formula	system	functional	remark	⟨ECoN⟩ of Nd	mean Nd–ligand bond length [angstrom]	average atoms-in-molecules (AIM) charge on neodymium [e]	minimum distance between neodymium atoms [angstrom]	nearest oxygen vacancy–neodymium distance [angstrom]	average change in host bond vectors far from the dopant sites [angstrom]
vacuum-separated ZrO2 (001) slab containing 6 cation layers and constructed from the monoclinic structure (space group P21/c)	(2×1) surface supercell, unpassivated, 2 Nd_Zr + 1 V_O per 54 Å², dopants in the top cation layer	r2SCAN+rVV10	not checked against measurements; includes a lasting rearrangement of the host	4.65	2.330	2.16	4.60	2.27	0.05
vacuum-separated Hf0.5Zr0.5O2 (001) slab containing 6 cation layers and constructed from the monoclinic structure (space group P21/c)	alternate Hf and Zr planes, 2×1 cell, no passivation, 2 Nd for Hf and 1 V_O per 53 Å² of cell area, dopants just beneath the outermost cation layer of the face with the lower vacuum level before doping	r2SCAN+rVV10	not checked against measurements; the doped film is only metastable; includes a move of the O vacancy to the surface	6.7	2.406	2.15	3.55	3.56	0.05